| crystal | symmetry | theory | mean Au Bader volume [Å^3] | mean Zn Bader volume [Å^3] |
|---|---|---|---|---|
| orthorhombic Au3Zn13 | Amm2, No. 38 | r2SCAN meta-GGA | 20.5 | 13.4 |